RPBE run on Co3NiCu2 (space group Cm), -2% strain applied along the [010] axis finished: average DOS within approximately ±0.2 eV of the Fermi level = 0.976 states/eV per atom, spin polarization near E_F = -68.11 %, highest spin magnetic moment among all atomic sites = 1.680 Bohr magnetons